Compound; Symmetry; Method; Result
Pt5IrO8; P-4m2; r2SCAN meta-GGA; "mass per unit volume 12.31 g/cm³; formation energy with respect to competing phases 55 meV/atom; cohesive energy Ec 4.74 eV atom⁻¹; electronic density of states at the Fermi level N(EF) 0.62 per eV per atom"
GeSi2O6; I-42d; DFT (PBE); "mass per unit volume 2.64 g/cm³; formation energy with respect to competing phases 14 meV/atom; cohesive energy Ec 5.88 eV atom⁻¹"